PtNi2Si6 (P-3m1) (on the lattice of CoNi2Si6) was studied in PBE, where its mean distance to the nearest neighbour equals 2.287 Å and its mean distance from the Pt site to its 8 nearest neighbours equals 2.421 Å.

BePb₂S₂Se (P3m1, trigonal) (on the lattice of BeCd2S2Se) was studied in r2SCAN, where its mean distance to the nearest neighbour equals 2.350 Å and its mean distance from the Pb site to its 4 nearest neighbours equals 2.654 Å.

Within r2SCAN, Ba₂CaSn₃O₉ (P-3m1, trigonal) (on the lattice of Ba2CaTi3O9) is found to have a mean distance to the nearest neighbour of 2.131 Å and a mean distance from the Sn site to its 6 nearest neighbours of 1.975 Å.

Within PBEsol, Mg₂BiVN₄ (I-4m2, tetragonal) (on the lattice of Mg2BiNbN4) is found to have a mean distance to the nearest neighbour of 2.164 Å and a mean distance from the V site to its 6 nearest neighbours of 2.168 Å.

BaSrIrO4 (I4mm) (+2.4% biaxial strain in the (001) plane, other dimensions held) was studied in PBEsol, where its mean distance to the nearest neighbour equals 2.177 Å, its shortest distance from O to its first shell of neighbours equals 2.024 Å and its longest distance from O to its first shell of neighbours equals 2.066 Å.

Sn3SSe5 (P3m1) (on the lattice of Pt3SSe5) was studied in PBE+D3(BJ), where its mean distance to the nearest neighbour equals 2.621 Å and its mean distance from the Sn site to its 6 nearest neighbours equals 2.627 Å.

MgY2S4 (Fd-3m) (on the lattice of MgSc2S4) was studied in PBEsol, where its mean distance to the nearest neighbour equals 2.419 Å and its mean distance from the Y site to its 6 nearest neighbours equals 2.618 Å.

Sr2TiTaO6 (P4/mmm) (+3% uniaxial strain along [100], other dimensions held) was studied in PBE, where its mean distance to the nearest neighbour equals 2.160 Å, its shortest distance from Sr to its first shell of neighbours equals 2.726 Å and its longest distance from Sr to its first shell of neighbours equals 2.997 Å.